First-principles data

r2SCAN+rVV10 gives Cs₄AsF (C2/c) an electrons per atom (filled shells, Cs 5p) of 5.9, a band centre from the valence band top (filled shells, Cs 5p) of -10.02 eV, an electrons per atom (filled shells, As 4s) of 1.8, a band centre from the valence band top (filled shells, As 4s) of -8.37 eV, an electrons per atom (filled shells, As 4p) of 4.7 and a band centre from the valence band top (filled shells, As 4p) of -0.34 eV.

r2SCAN+rVV10 predicts that InBi₃S₆ (P2₁/m) has an electrons per atom (filled shells, S 3p) of 4.6 and a band centre from the valence band top (filled shells, S 3p) of -2.80 eV.

r2SCAN predicts that Al₂Ag (P3̄m1) has an electrons per atom (filled shells, Ag 4d) of 9.7, a band centre from the Fermi level (filled shells, Ag 4d) of -5.81 eV, an electrons per atom (filled shells, Al 3p) of 2.2 and a band centre from the Fermi level (filled shells, Al 3p) of -4.28 eV.

r2SCAN+rVV10 gives Sn₂LaSb₂ (Cmcm) an electrons per atom (filled shells, La 5d) of 2.2, a band centre from the Fermi level (filled shells, La 5d) of -2.61 eV, an electrons per atom (filled shells, La 4f) of 0.2, a band centre from the Fermi level (filled shells, La 4f) of -1.44 eV, an electrons per atom (filled shells, Sn 5s) of 1.7 and a band centre from the Fermi level (filled shells, Sn 5s) of -6.63 eV.

r2SCAN predicts that SnTaLa (P4/nmm) has an electrons per atom (filled shells, Sn 5s) of 1.3, a band centre from the Fermi level (filled shells, Sn 5s) of -7.52 eV, an electrons per atom (filled shells, Sn 5p) of 3.0 and a band centre from the Fermi level (filled shells, Sn 5p) of -2.23 eV.

r2SCAN gives Bi₆O₈S (R3̄) an electrons per atom (filled shells, S 3p) of 4.8 and a band centre from the valence band top (filled shells, S 3p) of -1.08 eV.

r2SCAN predicts that Dy2OsB6 (Pbam) has an electrons per atom (filled shells, Dy 5d) of 2.1, a band centre from the Fermi level (filled shells, Dy 5d) of -4.22 eV, an electrons per atom (filled shells, Os 5d) of 6.7, a band centre from the Fermi level (filled shells, Os 5d) of -3.63 eV, an electrons per atom (filled shells, B 2p) of 2.5 and a band centre from the Fermi level (filled shells, B 2p) of -4.58 eV.

r2SCAN gives In₃LaBa₂ (Cmmm) an electrons per atom (filled shells, Ba 5p) of 5.9, a band centre from the Fermi level (filled shells, Ba 5p) of -14.14 eV, an electrons per atom (filled shells, La 5d) of 2.2, a band centre from the Fermi level (filled shells, La 5d) of -1.90 eV, an electrons per atom (filled shells, La 4f) of 0.1 and a band centre from the Fermi level (filled shells, La 4f) of -0.93 eV.

r2SCAN predicts that InPd₁₂Mg₃ (P4/mmm) has an electrons per atom (filled shells, Pd 4d) of 9.4, a band centre from the Fermi level (filled shells, Pd 4d) of -2.55 eV, an electrons per atom (filled shells, In 5s) of 1.1, a band centre from the Fermi level (filled shells, In 5s) of -5.95 eV, an electrons per atom (filled shells, In 5p) of 1.9 and a band centre from the Fermi level (filled shells, In 5p) of -3.67 eV.

r2SCAN predicts that Ga₄Ir₄LaCa (P4/mmm) has an electrons per atom (filled shells, La 5d) of 2.0, a band centre from the Fermi level (filled shells, La 5d) of -3.11 eV, an electrons per atom (filled shells, La 4f) of 0.2, a band centre from the Fermi level (filled shells, La 4f) of -2.05 eV, an electrons per atom (filled shells, Ir 5d) of 8.1 and a band centre from the Fermi level (filled shells, Ir 5d) of -2.63 eV.

r2SCAN gives Sc₅GeS₄ (I4/m) an electrons per atom (filled shells, Sc 3d) of 1.9, a band centre from the Fermi level (filled shells, Sc 3d) of -3.48 eV, an electrons per atom (filled shells, Ge 4s) of 1.4, a band centre from the Fermi level (filled shells, Ge 4s) of -9.11 eV, an electrons per atom (filled shells, Ge 4p) of 3.4 and a band centre from the Fermi level (filled shells, Ge 4p) of -2.43 eV.

r2SCAN+rVV10 predicts that Li₂KSbCl₆ (R3̄) has an electrons per atom (filled shells, K 3p) of 6.0, a band centre from the valence band top (filled shells, K 3p) of -12.32 eV, an electrons per atom (filled shells, Sb 5s) of 2.0, a band centre from the valence band top (filled shells, Sb 5s) of -6.91 eV, an electrons per atom (filled shells, Sb 5p) of 1.9 and an electrons per atom (filled shells, Cl 3p) of 5.6.

r2SCAN predicts that LaTa2Al4 (I4/mmm) has an electrons per atom (filled shells, Al 3p) of 2.2 and a band centre from the Fermi level (filled shells, Al 3p) of -2.81 eV.

r2SCAN gives Zn₃CuBa₂Ge₄ (P4̄m2) an electrons per atom (filled shells, Ge 4s) of 1.7, a band centre from the Fermi level (filled shells, Ge 4s) of -8.23 eV, an electrons per atom (filled shells, Ge 4p) of 3.7 and a band centre from the Fermi level (filled shells, Ge 4p) of -2.48 eV.

r2SCAN predicts that MgTl₂F₈ (C2/m) has an electrons per atom (filled shells, Tl 6s) of 0.6, a band centre from the valence band top (filled shells, Tl 6s) of -4.63 eV, an electrons per atom (filled shells, Tl 6p) of 0.5, a band centre from the valence band top (filled shells, Tl 6p) of -2.51 eV, an electrons per atom (filled shells, F 2p) of 5.6 and a band centre from the valence band top (filled shells, F 2p) of -1.46 eV.

r2SCAN gives In₇ZnBa₂ (P4̄m2) an electrons per atom (filled shells, Ba 5p) of 6.0, a band centre from the Fermi level (filled shells, Ba 5p) of -14.11 eV, an electrons per atom (filled shells, Zn 3d) of 10, a band centre from the Fermi level (filled shells, Zn 3d) of -7.33 eV, an electrons per atom (filled shells, In 5s) of 1.2 and a band centre from the Fermi level (filled shells, In 5s) of -5.72 eV.